Simulation summary

According to r2SCAN, an additional B atom in a-Al60Ti40 (in one cell, at the highest saddle of the easiest endless path, with nearby atoms Ti 2.08, Al 2.10, Al 2.13, Ti 2.14, Ti 2.14 Å away, without zero-point energy) (remark: not checked against measurements; a learned potential made the glass) has an E_a for permeation per atom, referenced to α-rhombohedral B of 1.11 eV and an activation energy of the diffusion coefficient of 2.15 eV.
According to PBEsol on rescaled r2SCAN geometries, an extra S atom in amorphous WN (mean over cells, without zero-point energy) (remark: not checked against measurements; an unconverged hop may be higher; for H in metallic glasses such barriers are mostly above the measured ones; a learned potential made the glass) has a permeation activation energy (per atom, referenced to gas-phase triplet S2) of 3.26 eV.
At the r2SCAN level, an extra F atom in amorphous Ta4N (in one cell, at the highest saddle of the easiest endless path, with nearby atoms Ta 1.99, Ta 2.02, Ta 2.07 Å away, without zero-point energy) (remark: not checked against measurements; for H in metallic glasses such barriers are mostly above the measured ones; a learned potential made the glass) shows a permeation activation energy E_P per atom with respect to F2 gas of -1.22 eV.
According to PBEsol on rescaled r2SCAN geometries, an additional S atom in a-Ti37Al27C36 (in one cell, at the highest saddle of the easiest endless path, with nearby atoms Al 2.39, Al 2.41, Ti 2.45, Ti 2.45, Ti 2.55, Al 2.74 Å away, without zero-point energy) (remark: not checked against measurements; for H in metallic glasses such barriers are mostly above the measured ones; a learned potential made the glass) has a permeation activation energy (per atom, referenced to gas-phase triplet S2) of -0.23 eV.
According to r2SCAN on rescaled PBEsol geometries, an additional O atom in a-VN (begun with parallel moments, in one cell, at the highest saddle of the easiest endless path, with nearby atoms V 1.85, V 1.94, V 1.98, V 2.13, V 2.17 Å away, without zero-point energy) (remark: not checked against measurements; this functional tends to overestimate metals' moments; for H in metallic glasses such barriers are mostly above the measured ones; a learned potential made the glass) has a permeation activation energy (per atom, referenced to gas-phase triplet O2) of -0.18 eV.
According to r2SCAN, an additional N atom in a-Mo2C (one model cell, bottleneck saddle of the easiest infinite path, saddle neighbours Mo 1.92/1.99/2.08/2.15 Å, ZPE not included) (remark: not checked against measurements; a cell of the glass isn't fully settled; the settled glass's own saddles weren't calculated, which makes the barrier unsure; for H in metallic glasses such barriers are mostly above the measured ones; a learned potential made the glass) has a permeation activation energy E_P per atom with respect to N2 gas of 1.24 eV and an activation energy of the diffusion coefficient of 2.72 eV.